Task: estimate the HSE06 hybrid DFT result for a (001) surface slab of SnGeO4 (~8 Å thick ({101} of the parent tetragonal lattice), outermost O replaced by S).
Answer: calculated direct band gap 1.670 eV

Q: What does PBE+D3(BJ) give for a neutral In-on-Sb antisite in InSb (space group P3m1) (36-atom cell)?
A: The calculated HOMO-LUMO gap is 0.000 eV.

Q: What does r2SCAN meta-GGA give for CuSn3O4 (space group P4mm)?
A: The average DOS within approximately ±0.4 eV of the Fermi level is 0.192 states/eV per atom.

Task: estimate the AM05 result for the (100) surface of ferroelectric orthorhombic HfO2 (slab thickness = 10.4 Å).
Answer: calculated energy band gap 4.1 eV
As measured, bulk HfO2 (phase not stated) has a band gap of 5.68 eV.

Task: estimate the PBE+D3(BJ) result for an isolated sheet of monoclinic In3Ga3S2Se4 (space group Cm, no. 8) (thickness 1 layer).
Answer: ⟨dNN⟩ 2.509 angstrom, vertical height h between the lowest and highest atoms 5.185 angstrom, a 3.837 angstrom and unit cell dimension b 19.90 angstrom

Q: What does r2SCAN meta-GGA give for chlorargyrite (AgCl)?
A: The a is 5.541 angstrom, the theoretical density is 5.596 g/cc, the ⟨dNN⟩ is 2.771 angstrom and the closest atom–atom distance is 2.771 angstrom.
In the lab, it shows a = 5.547 Å (sodium chloride structure) and a density of 5.55 g/cm³ (halite type, X-ray density).

Task: estimate the WC result for the (100) surface of stishovite (SiO2) (space group P4_2/mnm, no. 136) (slab thickness = 10.5 Å).
Answer: ionization potential 8.5 eV
When SiO2 (amorphous) is measured, the ionisation energy is 9.4 eV.

Q: What does vdW-DF-cx give for Nb replacing W (Nb_W) in trigonal WMo2 (space group P-3m1, no. 164) (+1.2% (0001) biaxial strain ({111} of the parent cubic lattice), 16.7% Nb-doped)?
A: The average DOS within approximately ±0.4 eV of the Fermi level is 0.550 states/eV per atom.

Q: What does DFT (PBE) give for orthorhombic YSe (space group Immm, no. 71)?
A: The average DOS within approximately ±0.4 eV of the Fermi level is 0.463 states/eV per atom.

Task: estimate the DFT-LDA result for the (100) surface of orthorhombic Al5P3As2 (space group Imm2, no. 44) (slab thickness = 7.9 Å).
Answer: ionization potential 5.7 eV

Q: What does DFT (PBEsol) give for a (111) surface slab of Nb3Sn (roughly 7 Å in thickness, outermost Sn sites occupied by Au)?
A: The ⟨dNN⟩ is 2.851 angstrom, the vertical height h between the lowest and highest atoms is 4.753 angstrom and the nearest-neighbour separation between a substitutional atom and the host film is 2.923 angstrom.

Task: estimate the DFT (PBEsol) result for Fe replacing In (Fe_In) in zincblende InN (substitution level 1/16).
Answer: a 4.958 angstrom, average distance from the dopant site to its 4 nearest neighbors 1.969 angstrom and change in cell volume per atom -1.869 %

Task: estimate the SevenNet-l3i5 (machine-learned potential) result for Hg substituting for Cu in chalcopyrite CuGaSe2 (space group I-42d) (1 in 8).
Answer: energy of substitution 0.6 eV

Task: estimate the DFT-LDA result for orthorhombic BN (space group Fmm2, no. 42) (remark: doubtful: it includes the strain energy of another functional's geometry).
Answer: E_form -1.5 eV/atom
In the lab, BN (c-BN (cubic)) shows a formation enthalpy of -266.8 kJ/mol (298 K, fluorine bomb calorimetry).

Q: What does DFT (PBEsol) give for the (110) surface of SnGe (space group F-43m) (6.5 Å film, hydrogen-capped)?
A: The ionization potential is 4.6 eV.

Task: estimate the PET-MAD-S 1.6 (machine-learned potential) result for Cd2Zn2S3Te (space group Pm).
Answer: E_form -0.8 eV/atom